Calculated properties

Task: estimate the rev-vdW-DF2 result for a 180°-twisted (antiparallel) SnS2 bilayer whose stacking slides from AbC AcB to AbC BaC (strain: -4% biaxial, stacking order: bottom → top, anions: uppercase) (remark: not checked against measurements).
Answer: maximum interlayer shear stress 337 MPa